Computed values

sinoite (Si2N2O), point defect Co(Si), charge +1, spin 3, about C1 symmetry, nucleus: Co with 1 O at 1.74 Å and 3 N at 1.80 to 1.91 Å, part of the defect and with the most spin by DD-PBE0 on HSE06 geometries (remark: transition-metal guests' couplings missed their lab check; the orbital term is left out, and may be large) -> isotropic ⁵⁹Co hyperfine coupling a -108 MHz, axial ⁵⁹Co hyperfine coupling b (A∥ = a + 2b) 20.7 MHz
rutile TiO2 (P4_2/mnm, tetragonal), point defect Co(Ti), charge +1, spin 1, about C1 symmetry, nucleus: Co with 6 O at 1.81 to 1.92 Å, part of the defect, 1.81 Å from the atom with the most spin by DD-PBE0 on HSE06 geometries (remark: transition-metal guests' couplings missed their lab check; this charge is never the stable one; the orbital term is left out, and may be large) -> isotropic ⁵⁹Co hyperfine coupling a -70.6 MHz, axial ⁵⁹Co hyperfine coupling b (A∥ = a + 2b) -45.8 MHz